Calculations on ordered Cd₀.₅Hg₀.₅Se₀.₇₅Te₀.₂₅ in Pm with Stillinger-Weber (force field) yield a bulk modulus of 50 GPa.
Calculations on Hf₂ZrS₆ in Cm with GGA-PBEsol yield a bulk modulus of 50 GPa.
Calculations on Pd3Al in P4/mbm with EAM (force field) (remark: doubtful) yield a bulk modulus of 153 GPa.
Calculations on WPt₃Zn₂ in P4/mmm with HSEsol yield a bulk modulus of 231 GPa.